1. Sc<sub>3</sub>YGaN<sub>5</sub> (Cm): PBE hole mass (harmonic mean over directions) 0.477 m_e
2. BaCaTi<sub>2</sub>O<sub>6</sub> (Imm2): MACE-MPA-0+D3(BJ) (machine-learned potential) formation energy -3.3 eV/atom
3. Pb2ZrHfO6 (Pmm2), -2% biaxial strain in the (001) plane: PBEsol (remark: doubtful) hole mass (harmonic mean over directions) 0.518 m_e
4. HfRh<sub>3</sub> (Pm-3m): LDA elastic constant C44 177.2 GPa, Poisson's ratio (Hill average) 0.280, longitudinal speed of sound in a polycrystal 5.655 km/s, transverse speed of sound in a polycrystal 3.127 km/s, elastic Debye temperature 426.2 K [measured: Debye temperature = 400 K (Cu3Au type, calorimetric, annealed 3 h at 1700 °C, low-temperature specific heat)]